Computed values

ZnHfN2 (P3m1)
functional: r2SCAN
unsigned quadrupole coupling constant (QCC) of Hf: 1439 MHz
max. NQR freq. (Hf): 308 MHz

Nb2EuRa3O9 (P-3m1)
functional: r2SCAN
calculated VBM–CBM gap: 0.00 eV

AlGa2Sr8 (C2/m)
functional: r2SCAN
ħω_p: 1.22 eV
√⟨v_F²⟩: 2.75 ×10⁵ m/s
resistivity–mean free path product (ρλ): 99.0 ×10⁻¹⁶ Ω m²
smallest principal plasma frequency: 0.85 eV
largest intraband plasma frequency: 1.48 eV
resistivity–mean free path product along the best axis: 67.7 ×10⁻¹⁶ Ω m²

CrAgO4 (Cmcm)
functional: r2SCAN
4d orbital population per Ag atom (occupied states): 9.3
centre of gravity of the occupied Ag 4d states with respect to the Fermi energy: -3.13 eV
3d orbital population per Cr atom (occupied states): 3.9
centre of gravity of the occupied Cr 3d states with respect to the Fermi energy: -4.43 eV
2p orbital population per O atom (occupied states): 4.7
centre of gravity of the occupied O 2p states with respect to the Fermi energy: -3.28 eV

CaSr2Te3 (P-3m1)
functional: r²SCAN+rVV10
unsigned quadrupole coupling constant (QCC) of Ca: 0.230 MHz
max. NQR freq. (Ca): 0.049 MHz

Ti2GaS4 (Fd-3m)
functional: r2SCAN
unsigned quadrupole coupling constant (QCC) of Ti: 11.1 MHz
max. NQR freq. (Ti): 2.37 MHz
EFG tensor eigenvalue V_zz for S: 8.64 ×10²¹ V/m²
EFG asymmetry parameter η at the S site: 0.00
unsigned quadrupole coupling constant (QCC) of S: 14.5 MHz
max. NQR freq. (S): 7.25 MHz

In2RhMg6 (P-62m)
functional: r2SCAN
Rh 4d partial density of states at the Fermi level per eV per Rh atom: 0.23
In 5s partial density of states at the Fermi level per eV per In atom: 0.055
In 5p partial density of states at the Fermi level per eV per In atom: 0.55

AuAlS2 (C2/c)
functional: r²SCAN shifted to the HSE06 gap
refractive index n_b at 589 nm: 2.68
index of refraction at 589 nm approximately perpendicular to the bc-plane: 3.10
index of refraction at 589 nm for light polarized 8° from the c-axis: 3.34

Mn2Ca3N4 (C2/m)
functional: HSE06
calculated VBM–CBM gap: 0.14 eV

Cr3CsS5 (C2/m)
functional: r2SCAN
effective valence band density of states (300 K): 1.9e+20 per cm³
E(VB) − E(VB−1) in the spin channel of the valence-band maximum: 0.07 eV
magnitude of the VBM offset between spin channels: 0.23 eV

OsMnEuP2 (I-4m2)
functional: r2SCAN
average net Bader charge per Eu atom: 1.37 e
average net Bader charge per Mn atom: 0.77 e
average net Bader charge per Os atom: -0.40 e
average net Bader charge per P atom: -0.87 e

SrNiScSe3 (Cmcm)
functional: r2SCAN
average net Bader charge per Sr atom: 1.52 e
average net Bader charge per Ni atom: 0.31 e
average net Bader charge per Sc atom: 1.77 e
average net Bader charge per Se atom: -1.20 e

C11H16N2O3 (P-1)
functional: HSE06
calculated minimum direct energy gap: 4.87 eV
calculated SOC-corrected band gap: 4.84 eV

CsRbK4Bi2 (P-6m2)
functional: r2SCAN
r2SCAN E_g w/o SOC: 0.13 eV

In2Ni4YLa (Pmm2)
functional: r2SCAN
EFG tensor eigenvalue V_zz for La: -3.82 ×10²¹ V/m²
EFG asymmetry parameter η at the La site: 0.02
unsigned quadrupole coupling constant (QCC) of La: 19.0 MHz
max. NQR freq. (La): 4.07 MHz
EFG tensor eigenvalue V_zz for Y: 3.43 ×10²¹ V/m²
EFG asymmetry parameter η at the Y site: 0.04

InAgSiSe4 (I-4)
functional: r²SCAN+rVV10
EFG tensor eigenvalue V_zz for Ag: 1.40 ×10²¹ V/m²
EFG asymmetry parameter η at the Ag site: 0.00
EFG tensor eigenvalue V_zz for In: -0.84 ×10²¹ V/m²
EFG asymmetry parameter η at the In site: 0.00
unsigned quadrupole coupling constant (QCC) of In: 15.7 MHz
max. NQR freq. (In): 2.61 MHz

Os2NBr8 (P-1)
functional: r²SCAN+rVV10
volume: 26.8 Å³/atom

LaCuGaGe2 (I-4m2)
functional: r2SCAN
EFG tensor eigenvalue V_zz for Ge: 8.97 ×10²¹ V/m²
EFG asymmetry parameter η at the Ge site: 0.93
unsigned quadrupole coupling constant (QCC) of Ge: 42.5 MHz
max. NQR freq. (Ge): 6.57 MHz

RbBiSnS3 (P21/m)
functional: HSE06
calculated VBM–CBM gap: 1.89 eV

UCeK2S4 (P2/m)
functional: r²SCAN+rVV10
3p orbital population per K atom (occupied states): 6.0
centre of gravity of the occupied K 3p states with respect to the Fermi energy: -15.12 eV
5d orbital population per Ce atom (occupied states): 1.7
4f orbital population per Ce atom (occupied states): 1.2
centre of gravity of the occupied Ce 4f states with respect to the Fermi energy: -0.73 eV
6d orbital population per U atom (occupied states): 2.0

Sc2ZrAgO (P4/mmm)
functional: r2SCAN
volume: 17.1 Å³/atom

SrHgBe2F8 (C2/m)
functional: r2SCAN
volume: 13.5 Å³/atom

USrTl2S4 (P2/m)
functional: r²SCAN+rVV10
volume: 27.7 Å³/atom

ZnCa2P2 (Cmc21)
functional: r2SCAN
hole effective mass along the a axis: 0.27 m0
m_h* along b: 0.89 m0
effective mass of holes in the c direction: 1.4 m0